Calculations on orthorhombic intermetallic SrMg₆La₅ (No. 71) with PET-MAD-S 1.6 (machine-learned potential) yield a lowest zone-centre optic mode frequency (negative when imaginary) of 40.42 cm^-1.
Calculations on monoclinic Sn₆Se₃S₂ (No. 12) with GGA-PBEsol yield a ΔEf of -0.3 eV per atom.
Calculations on orthorhombic intermetallic CrAl(110) (No. 74) (8.6 Å thick layer) with TASK (remark: doubtful) yield a WF of 4.2 eV.
With LDA, we obtain for hexagonal MgNi₆As₃P (No. 187) a mean density of states in a window of roughly ±0.4 eV centred on EF of 0.579 states/eV per atom.
Calculations on LaSbO4 (C2/c) with GGA-PBEsol yield an incompressibility of 133 GPa.
Calculations on the neutral rhodium self-interstitial (Rhᵢ) in trigonal SrRhO₆I (No. 149) (supercell size: 27 atoms) with r²SCAN yield a M_tot per cell of 1 Bohr magnetons and a maximum local spin moment of 0.095 Bohr magnetons.
Calculations on orthorhombic intermetallic RuIr(001) (No. 51) (14.1 Å thick layer) with HISS yield a calculated band gap of 0.0 eV.
Calculations on a substitutional antimony impurity at the iron site (SbFe) in L12 Fe₃Pt (No. 221) (1 out of 24) with r²SCAN (remark: doubtful: the cells may differ in a second way, such as a distortion that only some of them made, so their differences needn't come from the stated change) yield a mean density of states in a window of roughly ±0.4 eV centred on EF of 0.710 states/eV per atom, a spin polarization around the Fermi energy of -67.92 %, a M_tot per cell of 71 Bohr magnetons and a maximum local spin moment of 3.250 Bohr magnetons.